Calculated properties

## slab of Si(100)-(2×1) with each dimer atom capped by one H and 6.8 caps per nm² subsequently exchanged for I, recoil ejection of SiI from the surface, recoil group: whole SiI, direction: outward normal, Si-Si bonds to surface: 3, depth of group's Si below highest atom: 2.45 Å, cell: 1.18 nm², temperature: 0 K
RPBE on r2SCAN geometries results
remark: the same calculation in r2SCAN missed its lab check on differences between elements' cohesive energies
frozen-atom removal energy (to take neutral SiI far away with every atom frozen): 4.88 eV